Calculated properties

| Formula | Space group | Functional | Remark | Result |
|---|---|---|---|---|
| Sc₂LaNi | P4mm | GGA-PBEsol | - | Debye temperature from elastic wave velocities 229.0 K |
| YScS4 | P-1 | r²SCAN | - | ⟨ε∞⟩ 7.088; polarization-averaged long-wavelength refractive index 2.662 |
| FeRhCu4 | Amm2 | MACE-MPA-0 (machine-learned potential) | - | average volume per atom 12.5 Å³/atom |
| Cs₂TeO₄ | I4/mmm | GGA-PBEsol | without LO-TO splitting | highest-frequency Γ mode without LO–TO splitting 716 cm⁻¹ |